Calculated properties

1. cubic-phase TaN (100) surface, bare before adsorption, with 5.2 × 10¹⁴ F atoms/cm² adsorbed, reaction F(g) → F(surface), 0.77 nm² surface cell: RPBE//r²SCAN+rVV10 (remark: not checked against measurements; r2SCAN+rVV10's magnetism here may be an artefact; the starting surface has a lower form) ΔE_r averaged over coverage from 0 to this value -5.24 eV
2. O/H-Ge(110) (one H atop every surface Ge, 0.7 O per nm²), reaction O(g) → O(surface), 1.36 nm² surface cell: r²SCAN+rVV10 (remark: this method missed its lab check on metals) ΔE_r averaged over coverage from 0 to this value -5.38 eV
3. Br adsorbed on clean ZrN(100), coverage 7.2 nm⁻², reaction HBr(g) → Br(surface) + 1/2 H2(g), 0.84 nm² surface cell: RPBE//r²SCAN+rVV10 (remark: not checked against measurements) ΔE_r averaged over coverage from 0 to this value -1.42 eV
4. GaN(10-10) with one F on each top Ga and one H on each top N, after 4.1 N per nm² are each replaced by 3 F, reaction N(surface) + 3 HF(g) → 3 F(surface) + NH3(g), 0.99 nm² surface cell: HSE06//r²SCAN+rVV10 (remark: not checked against measurements) ΔE_r averaged over coverage from 0 to this value -1.12 eV, ΔE_r averaged over the coverage interval starting at 3.0 nm⁻² and ending at this coverage -1.20 eV